When the (100) surface of YRh2B2C (I4/mmm) (7.5 Å film) is calculated with HSEsol (remark: doubtful: it includes the strain energy of another functional's geometry), the surface energy is 2.17 J/m^2.